Simulation summary

Q: What does r²SCAN with the gap of HSE06, with independent particles give for CaLaAgSe3 in Pnma (gap: HSE06, wavelength: 254, period: 100, width: 30, height: 150)?
A: The thin-film refractive index (n) at λ = 254 nm is 2.77 and the 254 nm k value of the film is 1.68.